Computed values

Within r2SCAN meta-GGA, Ru$_{5}$RhGa$_{6}$ (#71) is found to have a N_4d(E$_{F}$) of Ru in states/(eV·Ru atom) of 1.48, a N_4d(E$_{F}$) of Rh in states/(eV·Rh atom) of 0.60, a N_4s(E$_{F}$) of Ga in states/(eV·Ga atom) of 0.013 and a N_4p(E$_{F}$) of Ga in states/(eV·Ga atom) of 0.12.
MgCuAs (#129) was studied in r2SCAN meta-GGA, where its n-type DOS effective mass equals 0.92 m_0, its conduction band effective density of states N$_{c}$ at 300 K equals 2.2e+19 cm⁻³, its energy of the next conduction band above the lowest one equals 0.00 eV, its m$_{h}$ equals 0.22 m_0, its hole DOS effective mass equals 0.89 m_0 and its effective density of states in the valence band at 300 K equals 2.1e+19 cm⁻³.
C$_{18}$H$_{28}$N$_{2}$O$_{9}$ (#5) was studied in r²SCAN+rVV10, where its conduction-band effective mass along b equals 2.5 m_0 and its electron effective mass along a equals 17 m_0.
Within r2SCAN meta-GGA, LuPu$_{2}$O$_{6}$ (#71) is found to have a calculated VBM–CBM gap of 0.00 eV.